Simulation summary

1. PtZnPb2O6 (R3), R3 order with 74% unlike pairs: hybrid DFT (HSE06) theoretical band-gap energy 2.64 eV
2. IrAuF6 (R-3): TM theoretical band-gap energy 0.00 eV